First-principles data

PET-MAD-S 1.6 (machine-learned potential) run on tetragonal Bi3Mg4Cs (space group P4/mmm), point defect Zn(Mg), 1 out of 16 finished: substitutional energy = 0.8 eV
HSE06 run on monoclinic Ga2In3Y3N8 (space group Pm), point defect V(N)^{0} (site 5 of 8), 32-site supercell, all Δμ = 0 relative to the elemental phases (remark: doubtful: it includes the strain energy of another functional's geometry) finished: formation enthalpy = 2.1 eV
HSE06 run on Fe2Pt2Ni5 (space group C2/m), (001) surface, 12.5 Å film finished: theoretical band gap E_g = 0.0 eV
TASK run on tetragonal In2Pd4Ca (space group P42/mnm) finished: theoretical band gap E_g = 0.0 eV